Computed values

formula	space group	system	functional	remark	result
(H3O)K2(HSO4)(SO4)·H2O	P1	-	r2SCAN meta-GGA	-	volumetric mass density 1.81 g/cm^3; decomposition energy (negative if stable) 20 meV/atom; E_coh 3.96 eV per atom
Li3Ni4F18	R3	-	r2SCAN+U	the magnetic order is undecided	maximum magnetic moment on an individual atom 2.20 μB; magnetization 0.13 T; lowest energy among non-FM spin configurations, referenced to FM 0.0 meV per magnetic atom
InBr	Cmcm	-	derived from G0W0 with the Wannier-Mott model (from r2SCAN)	-	theoretical abs(E_g,opt − 3.1 eV) 1.31 eV
SrZn(CO3)2	R-3	-	HSE06 hybrid DFT	-	E_f -1.93 eV per atom
Fe6OF11	Amm2	-	r2SCAN+U	-	volume 12.0 Å3/atom
Li2MnF4	I4/mmm	-	DFT (PBE)	-	E_f -2.62 eV per atom
Fe2Sc3Al3O12	Ia-3d	compare: mixture	DFT-LDA	-	V_LDA 9.99 Å3/atom; E_form calculated within the LDA -2.974 eV per atom; maximum local magnetic moment (LDA) 3.72 μB
NbSBr	R3m	-	HSE06 hybrid DFT	-	theoretical smallest direct band-gap energy E_g,dir 1.19 eV
LiHgInPb	P2/m	-	r2SCAN meta-GGA	-	theoretical bandgap energy 0.00 eV
K3AlBi2	Ibam	-	HSE06 hybrid DFT	-	theoretical smallest direct band-gap energy E_g,dir 0.91 eV
Y2ZrGe2	P4/mbm	-	r2SCAN meta-GGA	the magnetic order is undecided	maximum magnetic moment on an individual atom 0.37 μB; magnetization 0.00 T; magnitude of the spin polarization at the Fermi level 0.0 %; lowest energy among non-FM spin configurations, referenced to FM -1.7 meV per magnetic atom
Ta2Cr3Fe	R-3m	-	DFT (PBEsol)	-	maximum magnetic moment on an individual atom 0.82 μB; magnetization 0.19 T; magnitude of the spin polarization at the Fermi level 27 %; lowest energy among non-FM spin configurations, referenced to FM 7 meV per magnetic atom
CaF2-type PtGa2	-	-	DFT (PBEsol)	-	volumetric mass density 10.71 g/cm^3; D(E_F) 0.38 per eV per atom
MgF2·3H2O	C2/m	-	G₀W₀@r2SCAN	-	lowest direct r2SCAN+G0W0 bandgap 10.34 eV; direct QP gap minus fundamental QP gap (G_0W_0 from r2SCAN) 0.14 eV
KSn2IrS6	P-31m	-	r2SCAN meta-GGA	-	energy released on O2 uptake 4.01 eV per molecule; O2 uptake by weight in the first reaction step 14.5 %
Ti8Sn	Cmcm	-	DFT (PBE)	-	volume 17.8 Å3/atom
GdRhF6	R-3	-	DFT (PBE)	-	volume 17.3 Å3/atom
CsRbPa2S6	P2_1/m	-	r2SCAN+rVV10	-	volume 29.9 Å3/atom
SnSi7	I-42m	-	DFT (PBE)	-	incompressibility 79 GPa
LiLa2FeO6	R-3	-	DFT (PBE)	-	volume 11.5 Å3/atom
NaAlSiO4	I-4	-	HSE06 hybrid DFT	-	theoretical bandgap energy 6.78 eV
Rb2K4O3	Cmcm	-	r2SCAN meta-GGA	-	volumetric mass density 3.02 g/cm^3; E_coh 2.62 eV per atom
La2MgCo	Pnma	-	r2SCAN meta-GGA	-	volumetric mass density 5.76 g/cm^3; E_coh 3.54 eV per atom; D(E_F) 0.99 per eV per atom
LiTiCl3	R3c	-	r2SCAN+U+rVV10	-	volumetric mass density 2.64 g/cm^3; decomposition energy (negative if stable) 25 meV/atom
Mn5O5(OH)3Br2	Pm	-	DFT (PBE)	-	total magnetic moment per atom 0.00 μB/atom
KTaS3	Cmc2_1	element: K	PBEsol, harmonic	-	PBEsol frequency of the lowest zone-center optical mode (imaginary given as negative) -42 1/cm; PBEsol wavenumber of the highest mode at q = 0 with no LO-TO correction 431 1/cm; lowest phonon frequency at cell-doubling q-points (PBEsol, negative if imaginary) -40 1/cm; most negative imaginary-mode wavenumber calculated with the PBEsol functional (0 if none) -42 1/cm; ω_max (PBEsol phonons) 431 1/cm
Lu2(CN2)3	P6/mmm	-	DFT (PBE)	-	E_f -0.74 eV per atom
Re3SbTe3	P-1	-	HSE06 hybrid DFT	-	theoretical smallest direct band-gap energy E_g,dir 0.76 eV
Cs3Co2(ClO4)Cl6	Cmm2	-	r2SCAN meta-GGA	-	theoretical bandgap energy 1.60 eV
PbNiO3	R3c	-	r2SCAN+rVV10	-	maximum magnetic moment on an individual atom 1.56 μB; magnetization 0.00 T; magnitude of the spin polarization at the Fermi level 0.0 %; lowest energy among non-FM spin configurations, referenced to FM -86 meV per magnetic atom
Mn(BF4)F	I-4	-	r2SCAN+U	-	theoretical bandgap energy 5.11 eV
CoOsAs4	P2/m	-	r2SCAN meta-GGA	-	N(E_F) divided by the mean N(E) on the emptier side 0.50; mean DOS on the emptier side of the Fermi level 0.34 per eV per atom